Computed values

* [Ti(H<sub>2</sub>PO<sub>2</sub>)(OH)<sub>3</sub>(H<sub>2</sub>O)<sub>2</sub>]⁰(aq), distorted octahedral, singlet, ligand bound by 1 O; ligand, in any protonation state: hypophosphite: B3LYP-D4/C-PCM with no outer waters r(Ti–O_lig) 2.005 Å, shortest distance from Ti to a coordinated hydroxide oxygen 1.829 Å, max. titanium–hydroxide bond length r(Ti–OH) 1.843 Å, minimum Ti–O(H2O) bond distance 2.230 Å, maximum Ti–O(water) bond length 2.277 Å